With PBEsol, we obtain for OsSnSe (space group Pmn21) a S-wave velocity of the polycrystalline material of 2.836 km/s and a Debye characteristic temperature from elastic data of 348.5 K.
Calculations on Al3PAs2 (space group I-4m2) with r2SCAN yield a S-wave velocity of the polycrystalline material of 3.789 km/s and a Debye characteristic temperature from elastic data of 446.7 K.
Calculations on MgPb2S2Se (space group Immm) with PBE yield a S-wave velocity of the polycrystalline material of 1.820 km/s and a Debye characteristic temperature from elastic data of 207.8 K.
With r2SCAN, we obtain for monoclinic InGaAlN3 (space group No. 8) a S-wave velocity of the polycrystalline material of 4.068 km/s and a Debye characteristic temperature from elastic data of 584.8 K.
With GFN1-xTB (tight binding), we obtain for rhombohedral ordered Sn0.2Si0.8C (space group No. 160) a S-wave velocity of the polycrystalline material of 5.425 km/s and a Debye characteristic temperature from elastic data of 790.5 K.
With SevenNet-l3i5 (machine-learned potential), we obtain for orthorhombic Hf2Ag (space group No. 65) a S-wave velocity of the polycrystalline material of 1.338 km/s and a Debye characteristic temperature from elastic data of 164.9 K.
Calculations on SiGe (space group Cm) with r2SCAN yield a S-wave velocity of the polycrystalline material of 4.021 km/s and a Debye characteristic temperature from elastic data of 476.3 K.
Calculations on triclinic CaZrC4 (space group No. 2) (P-1 ordering, 50% unlike pairs) with PET-OMat-S (machine-learned potential) yield a S-wave velocity of the polycrystalline material of 3.428 km/s and a Debye characteristic temperature from elastic data of 484.4 K.
Calculations on cubic Co3PbN (space group No. 221) with PBEsol yield a S-wave velocity of the polycrystalline material of 2.505 km/s and a Debye characteristic temperature from elastic data of 369.9 K.
Calculations on LuTaO4 (space group Pc) with LDA yield a S-wave velocity of the polycrystalline material of 2.714 km/s and a Debye characteristic temperature from elastic data of 399.1 K.
Calculations on cubic KMnH3 (space group No. 221) with PBEsol yield a S-wave velocity of the polycrystalline material of 3.576 km/s and a Debye characteristic temperature from elastic data of 517.6 K.
Calculations on lonsdaleite Si with modified Tersoff (force field) yield a S-wave velocity of the polycrystalline material of 5.282 km/s and a Debye characteristic temperature from elastic data of 641.8 K. As measured, Si (Fd-3m) has a transverse speed of sound of 5.34 km/s and a Debye temperature of 625 K (approximate value).
With optB88-vdW, we obtain for cubic PtS2 (space group No. 205) a S-wave velocity of the polycrystalline material of 2.341 km/s and a Debye characteristic temperature from elastic data of 302.8 K.
Calculations on TiSi3O8 (space group P2/m) with PBE yield a S-wave velocity of the polycrystalline material of 6.385 km/s and a Debye characteristic temperature from elastic data of 1024 K.
With LDA, we obtain for trigonal ordered Mg0.5Zn0.5Se (space group No. 156) a S-wave velocity of the polycrystalline material of 2.052 km/s and a Debye characteristic temperature from elastic data of 238.4 K.
Calculations on tetragonal Ga2AlSb3 (space group No. 119) with r2SCAN+D3(BJ) yield a S-wave velocity of the polycrystalline material of 2.589 km/s and a Debye characteristic temperature from elastic data of 280.1 K.